First-principles data

* amorphous HfO2 with 6.7 OH per nm², HfCl4 adsorbed on a full inhibitor layer of methanethiol (bound by MeSH + OH* → CH3S* + H2O; 3.3 per nm²), 1.19 nm² cell: optB88-vdW//r²SCAN+rVV10 (remark: not checked against measurements; includes a rearrangement of the surface; one patch of a glass that a learned potential made) molecular adsorption energy (negative if bound) -1.50 eV
* bare W(110), tris(methylcyclopentadienyl)yttrium adsorbed on a full inhibitor layer of (dimethylamino)trimethylsilane (bound by SiMe3(NMe2) → SiC5H14N* + ½ H2; 2.0 per nm²), less one molecule per cell,, 1.48 nm² cell: rev-vdW-DF2//r²SCAN+rVV10 (remark: not checked against measurements) molecular adsorption energy (negative if bound) -2.22 eV
* TiN(111), with a full layer of O in the places of the next N, and H on one O in three, carrying the product of O-H* + Ru(acac)2(CO)2 → O-Ru(acac)(CO)2* + Hacac, H2 adsorbed, 1.62 nm² cell: optB88-vdW//r²SCAN+rVV10 (remark: not checked against measurements; the precursor's own reaction is doubtful) molecular adsorption energy (negative if bound) -0.06 eV
* amorphous SiO₂ surface with an OH density of 4.1 nm⁻², bis(cyclopentadienyl)nickel adsorbed on a full inhibitor layer of (dimethylamino)trimethylsilane (bound by SiMe3(NMe2) + H* → SiC3H9* + C2H7N; 2.8 per nm²), 1.45 nm² cell: r²SCAN+rVV10 (remark: not checked against measurements; one patch of a glass that a learned potential made; the slab has a lower form) molecular adsorption energy (negative if bound) -0.55 eV
* Cu(111) (clean surface), (2,4-dimethylpentadienyl)(ethylcyclopentadienyl)ruthenium adsorbed on a full inhibitor layer of aniline (bound by aniline → C6H6N* + ½ H2; 5.4 per nm²), 1.48 nm² cell: r²SCAN+rVV10 (remark: not checked against measurements) molecular adsorption energy (negative if bound) -0.52 eV
* bare Ru(0001), triisobutylaluminium adsorbed on a full inhibitor layer of (dimethylamino)trimethylsilane (bound by SiMe3(NMe2) → SiC5H14N* + ½ H2; 1.9 per nm²), less one molecule per cell,, 1.57 nm² cell: rev-vdW-DF2//r²SCAN+rVV10 (remark: not checked against measurements) molecular adsorption energy (negative if bound) -1.87 eV